Computed values

Compound	Method	Remark	Energy barrier of the proposed pathway from the adsorbed reactant [eV]
elementary step Mo(CO)2(NO)* + * → Mo(CO)2* + NO* on Mo(110)	r2SCAN+rVV10//rev-vdW-DF2	the same calculation in rev-vdW-DF2 missed its lab check; the barrier may be far too high, as the path may not begin at the reactant's lowest pose; no saddle, as the path falls straight to the products	0.49
the reaction Al(CH3)Cl* → AlCl* + CH3* on Ru(0001)	r2SCAN+rVV10//rev-vdW-DF2	the same calculation in rev-vdW-DF2 missed its lab check; no saddle was found on the path	0.18